Computed values

Ca₃SnTe₅ (space group I4̄m2) by r²SCAN => density 4.52 g/cm³, energy above competing phases 93 meV/atom, cohesive energy 3.56 eV/atom
As₆S₅ (space group P1), non-spin-polarized by r²SCAN+rVV10 => density 3.52 g/cm³
zinc metagermanate (space group C2/c) by r²SCAN => density 5.53 g/cm³, energy above competing phases 35 meV/atom, cohesive energy 4.51 eV/atom
Mg₃Pt₃Ru₄Ir₂O₂₄ (space group Immm) by r²SCAN => density 7.95 g/cm³, cohesive energy 4.86 eV/atom
Mo₃(P₂O₇)₂ (space group P1̄) by r²SCAN => density 3.91 g/cm³, energy above competing phases 104 meV/atom, cohesive energy 5.40 eV/atom
Zr6O2N5 (space group R-3m) by r²SCAN => density 6.85 g/cm³, energy above competing phases 94 meV/atom, cohesive energy 7.18 eV/atom, states at Fermi level 0.32 per eV per atom
KGaSb4Si2Se12 (space group P-42c) by r²SCAN+rVV10 => density 4.56 g/cm³, cohesive energy 3.33 eV/atom
TiOs₃Si₂ (space group P3̄m1) by r²SCAN => density 14.14 g/cm³, energy above competing phases 12 meV/atom, cohesive energy 6.98 eV/atom
MgAlV₄O₈ (space group F4̄3m) by r²SCAN => density 4.44 g/cm³, energy above competing phases 16 meV/atom, cohesive energy 6.12 eV/atom, states at Fermi level 0.44 per eV per atom
Hf₅C₄N (space group Immm) by r²SCAN => density 12.86 g/cm³, energy above competing phases -2 meV/atom, cohesive energy 8.01 eV/atom, states at Fermi level 0.14 per eV per atom
Ti₄CuGa₇Al₄ (space group Immm) by r²SCAN => density 5.90 g/cm³, energy above competing phases 17 meV/atom, cohesive energy 3.97 eV/atom, states at Fermi level 0.35 per eV per atom
Er3Ru2Ge2Si (space group Cmcm) by r²SCAN => density 9.45 g/cm³, states at Fermi level 0.40 per eV per atom
Sr7In3O2 (space group Cmmm) by r²SCAN => density 4.80 g/cm³, energy above competing phases 6 meV/atom, cohesive energy 3.43 eV/atom, states at Fermi level 0.32 per eV per atom
CaAl4O7 (space group C2/c) by r²SCAN => density 2.90 g/cm³, energy above competing phases 3 meV/atom, cohesive energy 6.34 eV/atom; vs lab value: density = 2.91 g/cm³ (293 K)
Sc4Os3In (space group Cmmm) by r²SCAN => density 10.18 g/cm³, energy above competing phases 26 meV/atom, cohesive energy 5.84 eV/atom, states at Fermi level 0.45 per eV per atom
MgNiInTaO6 (space group R3) by r²SCAN => density 7.09 g/cm³, energy above competing phases 39 meV/atom, cohesive energy 5.76 eV/atom